Q: What does HSE06 hybrid DFT give for Ni on the Sn site (Ni_Sn) in rutile O₂Sn (charge +1, spin 1/2, about C2v symmetry, nucleus: Sn with 6 O at 2.02 to 2.30 Å, 2.3 Å from the atom with the most spin, mean of 2 alike) (remark: the isotropic part lacks core polarization)?
A: The principal ¹¹⁹Sn hyperfine value (smallest in size) is 65.0 MHz, the principal ¹¹⁹Sn hyperfine value (middle in size) is 68.9 MHz and the principal ¹¹⁹Sn hyperfine value (largest in size) is 81.7 MHz.